First-principles data

Compound	Symmetry	Functional	Hill-averaged shear modulus GH [GPa]	Isotropic Young's modulus in the Voigt–Reuss–Hill (VRH) scheme [GPa]	Single-crystal elastic constant C11 [GPa]	Single-crystal elastic constant C12 [GPa]	Single-crystal elastic constant C13 [GPa]	Single-crystal elastic constant C33 [GPa]
trigonal As1 Cu1 Zn1	P-3m1	PET-MAD-S 1.6 (machine-learned potential)	21.91	60.63	141.3	64.33	55.56	147.8